Q: What does MACE-MPA-0 (machine-learned potential) give for ordered Rb2KAs0.25P0.75 (Imm2, no. 44)?
A: The mixing enthalpy with respect to P63/mmc Rb2KAs and P63/mmc Rb2KP is 0.434 meV per atom.